| crystal | theory | remark | thermodynamic energy threshold E_thr at 0 K [eV] |
|---|---|---|---|
| EI fragmentation of gaseous Al(PH3) to Al⁺ (Al(PH3) + e⁻ → Al⁺ + PH3 + 2e⁻) | CCSD(T)//ωB97X-D3(BJ) | not checked against measurements | 6.23 |
| gas-phase dissociative electron attachment e⁻ + SiCl3(OtBu) → SiCl3⁻ + OtBu | ωB97M-V//ωB97X-D3(BJ) | not checked against measurements | 2.11 |